B2GP-PLYP-D3(BJ)//ωB97X-D3(BJ) run on the gas-phase dissociative ionization e⁻ + TiCpF2 → TiCpF + F⁺ + 2 e⁻ (remark: not checked against measurements) finished: thermodynamic threshold (T = 0 K) = 23.50 eV
ωB97M-V//ωB97X-D3(BJ) run on dissociative ionization of gaseous RuH2(CO)2 by electron impact to give RuH2(CO) + CO⁺ + 2 e⁻ (remark: not checked against measurements) finished: thermodynamic threshold (T = 0 K) = 15.80 eV
r2SCAN-D4//ωB97X-D3(BJ) run on gas-phase dissociative electron attachment e⁻ + TiF4(PMe3) → TiF3(PMe3) + F⁻ (remark: not checked against measurements) finished: thermodynamic threshold (T = 0 K) = 2.42 eV
CCSD(T)//ωB97X-D3(BJ) run on gas-phase DEA reaction GaHI2 + e⁻ → GaI2⁻ + H (remark: not checked against measurements) finished: thermodynamic threshold (T = 0 K) = -0.11 eV